Simulation summary

According to PBEsol ΔSCF on HSE06 geometries, a C atom (bonded to 4 Si at 1.83 to 1.90 Å; 2.2 Å from the defect's centre; 4.0 Å into the 4H-SiC from the interface at the Si face (0001) of 4H-SiC) at interstitial H (charge -1; 2.5 Å into the 4H-SiC from the interface at the Si face (0001) of 4H-SiC) in a stack of 4H-SiC with a nitrided SiO2 dielectric on its polar faces (remark: atoms' shifts narrowly missed their lab check; one small model of the interface) has an E_B(C 1s) − ⟨E_B⟩(C 1s inside defect-free 4H-SiC) of -0.89 eV, a C 1s ΔBE (initial-state part, ref. mean BE inside 4H-SiC without the defect) of -0.91 eV and a screening contribution to the C 1s binding-energy shift, referenced to the average peak position inside the 4H-SiC without the defect of 0.02 eV. According to r2SCAN ΔSCF on r2SCAN+rVV10 geometries, a C atom (in C6H18N3Sn; bonded to 3 H and N; one of 6 alike) of the adsorbed product of the step Ge-H* + Sn(NMe2)4 → Ge-Sn(NMe2)3* + HNMe2 on 2×1-reconstructed Ge(100) slab with both atoms of every dimer singly H-terminated (θ = 0.78 nm⁻²) (remark: not checked against measurements; the product may have lower forms) has a carbon 1s binding energy minus that of carbon bonded to 3 hydrogen atoms and one nitrogen atom in gaseous Sn(NMe2)4 of -1.16 eV, a C 1s core-level shift in the initial-state approximation, referenced to C bonded to 3 H and N in gaseous tetrakis(dimethylamino)tin of 0.07 eV and a relaxation contribution to the C 1s BE shift relative to C bonded to 3 H and N in the free Sn(NMe2)4 molecule of -1.23 eV. According to PBEsol ΔSCF on r2SCAN+rVV10 geometries, a C atom (in C2H5Zn; bonded to 3 H and C) of the adsorbed product of the step O-H* + ZnEt2 → O-ZnEt* + C2H6 on amorphous HfO2 with 6.7 OH per nm² (coverage 0.84 per nm²) (remark: not checked against measurements; one small patch, and a learned potential made the glass; the product may have lower forms) has a core-level C 1s binding-energy shift relative to C bonded to 3 H and C in gaseous ZnEt2 of -1.42 eV. According to PBEsol ΔSCF on r2SCAN+rVV10 geometries, a C atom (bonded to H, 2 C and Zr; one of 5 alike) of intact adsorbed ZrCp(NMe2)3 on clean GaAs(110) (θ = 0.74 nm⁻²) (remark: not checked against measurements) has a C 1s core-level shift (CLS) vs. C bonded to H, 2 C and Zr in gas-phase ZrCp(NMe2)3 of -0.16 eV. At the PBEsol ΔSCF on r2SCAN+rVV10 geometries level, a C atom (in C11H10Co2O5; bonded to H, C and 2 Co) of the adsorbed product of the step CCTBA → CO* + C11H10Co2O5* (CCTBA dissociates at its Co-C bond) on bare (111)-oriented iridium surface (θ = 0.98 nm⁻²) (remark: not checked against measurements; the product may have lower forms; a charge-transfer final state, so the main line may lie higher) shows a core-level C 1s binding-energy shift (relative to C bonded to H, C and 2 Co in gaseous CCTBA, after adding the adsorbate-free surface's work function) of -1.19 eV. At the HSE06 ΔSCF on r2SCAN+rVV10 geometries level, a C atom (bonded to 2 H and 2 C; C-C 1.52 Å) of intact adsorbed BuPO3H2 on F/a-SiO2 at 4.1 F atoms nm⁻² (θ = 0.69 nm⁻²) (remark: not checked against measurements; one small patch, and a learned potential made the glass; the surface is metastable, as it has a lower form) shows a core-level C 1s binding-energy shift (relative to C bonded to 2 H and 2 C in gaseous BuPO3H2, 1.52 and 1.52 Å from its heavy neighbours) of 0.33 eV. At the HSE06 ΔSCF on r2SCAN+rVV10 geometries level, a C atom (in a molecule with no bond to the surface; bonded to 3 C) of intact adsorbed benzaldehyde on Si(100)(2×1) with 0.5 ML OH and 0.5 ML H paired on each dimer, with OH confined to one side of the row (θ = 0.85 nm⁻²) (remark: not checked against measurements; the surface is metastable, as it has a lower form; at best metastable, as a reacted form is lower; less sure, as electrons probably drifted into a level that the hole pulls down) shows a core-level C 1s binding-energy shift (relative to C bonded to 3 C in gaseous benzaldehyde) of -0.56 eV. At the PBEsol ΔSCF on r2SCAN+rVV10 geometries level, a C atom (in C3H9Si; bonded to 3 H and Si; one of 3 alike) of the adsorbed product of the step SiHMe3 → SiMe3* + H* on bare (111)-oriented copper surface (θ = 1.14 nm⁻²) (remark: not checked against measurements; the product may have lower forms) shows a core-level C 1s binding-energy shift (relative to C bonded to 3 H and Si in gaseous SiHMe3, after adding the adsorbate-free surface's work function) of -1.49 eV. According to r2SCAN ΔSCF on r2SCAN+rVV10 geometries, a C atom (bonded to 3 H and C; one of 2 alike) of intact adsorbed iPrOH on bare (0001)-oriented cobalt surface (θ = 1.19 nm⁻²) (remark: not checked against measurements; the hole is probably overscreened in this small cell) has a core-level C 1s binding-energy shift (relative to C bonded to 3 H and C in gaseous iPrOH, a mean over 2 such atoms, after adding the adsorbate-free surface's work function) of -0.83 eV and a final-state (screening) part of the C 1s shift (relative to C bonded to 3 H and C in gaseous iPrOH, a mean over 2 such atoms, after adding the adsorbate-free surface's work function) of -2.01 eV. At the r2SCAN ΔSCF on r2SCAN+rVV10 geometries level, a C atom (in C12H29N3Ta; bonded to 2 H, N and C; one of 4 alike) of the adsorbed product of the step O-H* + Ta(NtBu)(NEt2)3 → O-Ta(NtBu)(NEt2)2* + HNEt2 on hydroxylated monoclinic ZrO2(001) surface (7.5 bridging OH/nm²) (θ = 0.93 nm⁻²) (remark: not checked against measurements; the product may have lower forms) shows a core-level C 1s binding-energy shift (relative to C bonded to 2 H, N and C in gaseous Ta(NtBu)(NEt2)3, a mean over 6 such atoms) of -0.63 eV, an initial-state part of the C 1s shift (relative to C bonded to 2 H, N and C in gaseous Ta(NtBu)(NEt2)3, a mean over 6 such atoms) of 0.22 eV and a final-state (screening) part of the C 1s shift (relative to C bonded to 2 H, N and C in gaseous Ta(NtBu)(NEt2)3, a mean over 6 such atoms) of -0.85 eV. At the PBEsol ΔSCF on r2SCAN+rVV10 geometries level, a C atom (in C4H12NSi; bonded to 3 H and N; one of 2 alike) of reacted SiMe3(NMe2) (split into C4H12NSi (on C) and CH3 (on C)) on bare diamond(100), with symmetric dimers (2×1) (coverage 0.99 per nm²) (remark: not checked against measurements; other products may be lower) shows a C 1s binding energy shift vs. C bound to 3 H and N in gas-phase DMATMS of -0.17 eV. At the r2SCAN ΔSCF on r2SCAN+rVV10 geometries level, a C atom (bonded to H and 2 C; one of 3 alike) of intact adsorbed pyridine on hydroxylated hexagonal La2O3(0001) surface at a coverage of 10.0 OH nm⁻² (θ = 0.83 nm⁻²) (remark: not checked against measurements; one of several forms of this termination; the surface is metastable, as it has a lower form; a little less sure, as it converged slowly) shows a ΔE_B(C 1s) vs. C bonded to H and 2 C in pyridine gas, averaged over 3 such atoms of -0.98 eV and a final-state (screening) part of the C 1s shift (relative to C bonded to H and 2 C in gaseous pyridine, a mean over 3 such atoms) of -1.11 eV.